Computed values

tetragonal MnGa2S4 (manganese thiogallate) (space group I-4, no. 82), Sn at the Ga position (site 1 of 2), 1 in 10
functional: PET-OMat-S (machine-learned potential)
energy of substitution: 1.28 eV

tetragonal ZrPd2Si2 (space group I4/mmm, no. 139), Ge at the Si position, 1 in 10
functional: DFT-LDA
remark: doubtful: it includes the strain energy of another functional's geometry
energy of substitution: 0.64 eV